First-principles data

1. In2Na2SiS6 in Cc, #9, sulfur-site antimony (site 1 of 6), on 1 of 24 sublattice sites: HSE06 hybrid DFT energy of substitution 2.44 eV
2. silver gallium ditelluride in I-42d, #122, gallium-site indium, on 1 of 8 sublattice sites: r2SCAN+SOC (remark: doubtful: it includes the strain energy of another functional's geometry) energy of substitution -0.10 eV
3. Ba2AuCu3As4 in C222, Sn substituting for As (site 1 of 3), 1 in 12: HSE06 hybrid DFT energy of substitution 0.42 eV
4. CoTa2 in I4/mcm, #140, cobalt-site chromium, on 1 of 8 sublattice sites: OFR2 (remark: doubtful: it includes the strain energy of another functional's geometry) energy of substitution 1.63 eV
5. Cr23C6 in Fm-3m, Li substituting for Cr (12-fold site), 1 in 23: DFT (PBEsol) energy of substitution 0.07 eV
6. Al5GaAs3Sb3 in Pmm2, #25, antimony-site selenium (site 1 of 3), on 1 of 6 sublattice sites: PET-OMAD-S (machine-learned potential) energy of substitution -0.83 eV
7. iron trigallide in P4_2/mnm, #136, iron-site cobalt, on 1 of 8 sublattice sites: AM05 (remark: doubtful: it includes the strain energy of another functional's geometry) energy of substitution -0.01 eV
8. Y2C3N6 in C2/m, Ru substituting for Y, 1 in 6: AM05 (remark: doubtful: it includes the strain energy of another functional's geometry) energy of substitution 8.28 eV
9. IrNb in P4/mmm, #123, niobium-site lutetium, on 1 of 16 sublattice sites: HSE06 hybrid DFT (remark: doubtful) energy of substitution 0.31 eV
10. Ru2La5 in P-1, #2, ruthenium-site gold, on 1 of 8 sublattice sites: MACE-MPA-0 (machine-learned potential) energy of substitution -0.79 eV
11. barium tin oxide in Imma, #74, tin-site indium, on 1 of 6 sublattice sites: r2SCAN meta-GGA (remark: doubtful) energy of substitution 2.16 eV
12. Pt2Mo in Cmcm, #63, molybdenum-site lead, on 1 of 12 sublattice sites: r2SCAN-L (remark: doubtful: it includes the strain energy of another functional's geometry) energy of substitution 2.13 eV
13. UB2C in R-3m, #166, carbon-site sulfur, on 1 of 6 sublattice sites: DFT-LDA (remark: doubtful: it includes the strain energy of another functional's geometry) energy of substitution 0.90 eV
14. PbSn3Te4 in Cmmm, In substituting for Sn (site 1 of 2), 1 in 12: mBEEF (remark: doubtful: it includes the strain energy of another functional's geometry) energy of substitution 0.01 eV
15. Ca3Au4Sn in R-3m, Cu substituting for Au (14-fold site), 1 in 16: DFT-LDA (remark: doubtful: it includes the strain energy of another functional's geometry) energy of substitution 1.54 eV
16. Zn4KP3 in R-3m, #166, zinc-site gallium (4-fold site), on 1 of 16 sublattice sites: PET-OMat-S (machine-learned potential) energy of substitution 0.45 eV
17. chalcopyrite silver aluminium telluride, silver-site hafnium, on 1 of 10 sublattice sites: r2SCAN+D3(BJ)-ATM (remark: doubtful) energy of substitution 2.46 eV
18. alpha-tin(II) sulfide in Pnma, #62, tin-site nickel, on 1 of 16 sublattice sites: DFT (PBEsol) (remark: doubtful: it relaxed to a cell whose proportions differ from the given one's by over 8%) energy of substitution 1.57 eV
19. AgBiSBr2 in Cmcm, Cl substituting for S, 1 in 6: HSE06+D3(BJ) (remark: doubtful: it includes the strain energy of another functional's geometry) energy of substitution 0.58 eV
20. Ni3MnSe4 in P-43m, #215, selenium-site arsenic, on 1 of 16 sublattice sites: GAM energy of substitution 0.43 eV
21. wurtzite cadmium(II) telluride, cadmium-site vanadium, on 1 of 18 sublattice sites: HSE06 hybrid DFT (remark: doubtful: it includes the strain energy of another functional's geometry) energy of substitution 0.18 eV
22. ZrTi2V3C6 in C2/m, Mo substituting for Ti, 1 in 4: DFT-LDA (remark: doubtful: it includes the strain energy of another functional's geometry) energy of substitution 1.76 eV
23. La2CaO4 in Fd-3m, #227, oxygen-site nitrogen, on 1 of 32 sublattice sites: SevenNet-0 (machine-learned potential) energy of substitution 5.02 eV
24. In7Te10 in R32, #155, tellurium-site copper (site 4 of 5), on 1 of 20 sublattice sites: HSE06 hybrid DFT (remark: doubtful: it includes the strain energy of another functional's geometry) energy of substitution 3.05 eV